DFT results

## Cd3MgTeS2Se (Pm, monoclinic)
r2SCAN results
⟨ε_∞⟩: 5.610
static refractive index n(0) averaged over directions: 2.369

## zinc orthostannate (Imma, orthorhombic)
r2SCAN results
D_calc: 6.379 g/cc
avg. NN distance r_NN: 2.004 Å
a: 6.090 Å
b-axis lattice constant: 12.40 Å
lattice parameter c: 8.644 Å
mean distance d_avg of the 4 nearest atoms from the Sn site: 1.968 Å
measured: Zn2SnO4 (spinel, Fd-3m): density = 6.393 g/cm³ (X-ray density)

## Ag3Zn (P63/mmc)
HSE06 results
electronic density of states near the Fermi level (within about 0.2 eV): 0.224 states/eV per atom

## SnPb3MgSe5 (R3m, rhombohedral)
r2SCAN results
formation energy: -0.75 eV atom⁻¹

## Nb5Ti (Cmmm, orthorhombic)
r2SCAN results
longest Ti–neighbour distance in the first coordination sphere: 2.887 Å

## Ba4SSe3 (Cmmm, orthorhombic), (100) in-plane biaxial strain of -1.2%
B1WC results
calculated E_gap: 2.86 eV

## Ba4MgTe5 (R-3m)
PET-OMat-S (machine-learned potential) results
bulk modulus K: 30 GPa

## AlGaCdSSe3 (P1, triclinic), (001) in-plane biaxial strain of -2%
PBEsol results
remark: without LO-TO splitting
top zone-centre optical mode: 418 cm-1

## lithium metavanadate (Cm, monoclinic)
PBEsol results
remark: without LO-TO splitting
top zone-centre optical mode: 1004 cm-1

## ScInSb2S6 (R3m), +1.5% biaxial strain in the (0001) plane
r2SCAN+rVV10 results
ε_⊥ (normal to the (0001) plane): -1.237 %

## PbCoNb (F-43m, cubic)
LDA results
bulk modulus K: 168 GPa

## AgPtMo2 (Pmm2, orthorhombic)
PBEsol results
softest optical mode frequency at q = 0 (negative if unstable): 89.25 cm-1
λ: 0.355
electron MFP at 300 K: 6.653 nm

## SnZnAgNaS4 (I-4, tetragonal)
mBEEF results
atomic volume: 24.1 Å3/atom

## Al4Ga2PNAs4 (Cm, monoclinic)
PET-OMAD-S (machine-learned potential) results
atomic volume: 19.9 Å3/atom

## Zn2MgC3N6 (C2/m, monoclinic)
HSE06 results
calculated E_gap: 3.69 eV

## CsBrF2 (Pnnm, orthorhombic), pressure: 2 GPa
PBEsol+D3 results
atomic volume: 22.4 Å3/atom

## TlRbCs2Cl4 (I4/mmm, tetragonal), [001] axis strained by +2%, remaining dimensions unchanged
SCAN+rVV10 results
energy difference ΔE with respect to the unstrained lattice: 1.647 meV/atom
uniaxial stress σ (positive in tension): 0.796 GPa

## In3AlNP3 (Cm, monoclinic)
r2SCAN results
remark: without LO-TO splitting
top zone-centre optical mode: 661 cm-1

## Zn3HgS2Te2 (P3m1, trigonal)
SG4 results
C44: 13.40 GPa
Poisson's ratio ν_H in the Hill approximation: 0.354
longitudinal wave speed c_L in a polycrystal: 3.605 km s⁻¹
polycrystalline transverse sound velocity: 1.712 km s⁻¹
Debye temperature from elastic wave velocities: 196.6 K

## AlAuSe2 (R-3m, rhombohedral)
AM05 results
formation energy: -0.45 eV atom⁻¹

## Cd3Pd2 (P-3m1, trigonal)
SG4 results
bulk modulus K: 101 GPa

## Be3HgSTe3 (Amm2, orthorhombic)
r2SCAN results
D_calc: 5.711 g/cc
avg. NN distance r_NN: 2.332 Å
a: 4.035 Å
b-axis lattice constant: 8.052 Å
lattice parameter c: 11.50 Å
mean distance d_avg of the 4 nearest atoms from the Be site: 2.417 Å

## Cs2Li2Cd2Te3Se (C2)
LDA results
remark: doubtful: it includes the strain energy of another functional's geometry
formation energy: -0.92 eV atom⁻¹

## Ge5Si7 (P3m1, trigonal)
PET-OMAD-S (machine-learned potential) results
formation energy: 0.01 eV atom⁻¹

## AlInY2N4 (P3m1, trigonal)
DD-RSH-CAM results
calculated E_gap: 2.20 eV

## Cd3STe2 (P63mc, hexagonal)
r2SCAN+SOC results
calculated E_gap: 0.36 eV

## Hf5BN4 (I4/m, tetragonal), pressure: 3 GPa
BLYP results
atomic volume: 12.4 Å3/atom

## ScCo4Zn (F-43m)
rev-vdW-DF2 results
electronic density of states near the Fermi level (within about 0.2 eV): 1.319 states/eV per atom
electron spin polarization in an energy window around E_F: -62.87 %
largest atomic spin magnetic moment: 1.129 μ_B

## Ga3GdO6 (R3, rhombohedral), uniaxial [0001] strain of -1.2%
PET-OMat-S (machine-learned potential) results
atomic volume: 11.1 Å3/atom

## chalcopyrite cadmium germanium arsenide (I-42d, tetragonal)
vdW-DF3-opt1 results
atomic volume: 25.4 Å3/atom

## Mg2STe (R3m, rhombohedral)
r2SCAN results
a: 4.269 Å
lattice parameter c: 21.10 Å
D_calc: 3.115 g/cc
avg. NN distance r_NN: 2.539 Å

## Tl2SBr2Cl4 (I4/mmm, tetragonal)
optPBE-vdW results
atomic volume: 28.4 Å3/atom